compound	case	functional	remark	result
Si0.5Ge0.5(100)-(2×1), with one H on each dimer atom	etch step (*Ge)(*Si)(*SiH)GeH + H2O(g) → (*Ge)(*Si)GeH(OH) + *SiH2 (H2O breaking the Ge-Si dimer bond), at the Ge that starts bonded to H at 1.54, Si at 2.40, Si at 2.46 and Ge at 2.44 Å, whose 2.46 Å bond breaks, 1.22 nm² cell	rev-vdW-DF2//r2SCAN+rVV10	not checked against measurements; one random arrangement of the alloy	E_ads of the reactant (negative if bound) -0.22 eV; ΔE_rxn from isolated reactants to product -0.05 eV
Cl loss from SiH3Cl* to form SiH3* and Cl* on the Si-terminated (112) facet of tetragonal-phase WSi2 already carrying 14.5 Si adatoms per nm²	slab area 1.24 × 10⁻¹⁴ cm² per cell	rev-vdW-DF2	this method missed its lab check on clean surfaces' barriers; the surface itself rearranges; the layer rearranges into a lower form than its reference; an adsorbed state may be short-lived; the search may have missed a lower arrangement of the layer	activation barrier relative to the adsorbed reactant 0.55 eV